{"compound": "bare monoclinic HfO2(001)", "system": "surface Hf atom (bonded to 5 O, and to C of the adsorbate; 0.8 Å below the adsorbate-free surface's top heavy atom) beside intact adsorbed AlMe3, coverage 0.95 per nm²", "method": "PBEsol ΔSCF on r2SCAN+rVV10 geometries", "remark": "its lab check passed, but had no case like this; the surface is metastable, as it has a lower form; at best metastable, as a reacted form is lower; less sure for a transition metal in a compound", "binding energy offset of the hafnium 4f7/2 photoemission peak from the substrate's own peak [eV]": 0.10}